Simulation summary

α-quartz silicon dioxide (P3221, trigonal), Se substitutional on O (Se_O), spin magnetic moments of 2 and 1 μB in charge states +2 and +1, respectively, metastable in charge state +2 by r²SCAN (remark: from an extrapolated curve; such values missed their lab check) → relaxation energy (charge +2, from the geometry of charge +1) 2.05 eV
monoclinic hafnia (P21/c, monoclinic), Co substitutional on Hf (Co_Hf), spin magnetic moments of 2 and 3 μB in charge states +1 and 0, respectively, metastable in charge state 0 by r²SCAN (remark: the same atoms are lower as another defect; the spin is unsure; a lower electronic state was found; from an extrapolated curve; such values missed their lab check) → relaxation energy (charge +1, from the geometry of charge 0) 0.86 eV, Huang Rhys factor (charge +1, from the geometry of charge 0) 23
β-silicon nitride, Sb substitutional on Si (Sb_Si), total magnetic moment 0 μB for q = +1 and 1 μB for q = 0 by DD-r2SCAN (remark: one charge is never the lowest (negative U); such values missed their lab check) → relaxation energy (charge +1, from the geometry of charge 0) 1.38 eV, Huang Rhys factor (charge +1, from the geometry of charge 0) 30, effective phonon energy (charge +1, along the +1/0 configuration coordinate) 41 meV, relaxation energy (charge 0, from the geometry of charge +1) 1.29 eV, Huang Rhys factor (charge 0, from the geometry of charge +1) 28, effective phonon energy (charge 0, along the +1/0 configuration coordinate) 41 meV